Calculated properties

Crystal  Case  Functional  Remark  O 1s core-level binding energy (CLBE, from the surface's pre-adsorption vacuum level, aligned to one measured peak) [eV]  ΔBE(O 1s) vs. the substrate peak [eV]  Initial-state contribution to the O 1s core-level shift relative to the substrate peak [eV]  Screening component of the substrate-referenced oxygen 1s binding-energy shift [eV]
non-crystalline SiO$_2$ carrying 4.1 OH per nm² of surface  surface O atom (bonded to Si, and to Si of the adsorbate; 0.4 Å below the adsorbate-free surface's top heavy atom) beside the adsorbed product of the step O-SiH2I* + H2O → O-SiH2(OH)* + HI (earlier: SiH2I2 binds at O-H and loses I as HI), coverage 0.69 per nm²  r2SCAN ΔSCF on r2SCAN+rVV10 geometries  its lab check passed, but had no case like this; one small patch, and a learned potential made the glass; the surface is metastable, as it has a lower form; the product may have lower forms  538.14  -0.06  -0.23  0.17